Relaxed structures from a DFT study of the gas-phase ligand exchange SiH2I2 + AlI3 → SiHI3 + AlHI2

They can include metastable forms and fragments. Learned potentials proposed many of the starting structures.

The reactants' complex (1 Al, 2 H, 5 I and 1 Si atoms, singlet), relaxed in ωB97X-D3(BJ):
9
pbc="F F F"
I 0.04 1.119 1.376
Si -0.32 1.371 -1.05
H -1.771 1.305 -1.274
H 0.475 0.311 -1.687
I 0.51 3.543 -1.645
Al 0.252 -1.591 1.123
I 0.049 -2.245 3.477
I -1.682 -1.996 -0.36
I 2.446 -1.818 0.041
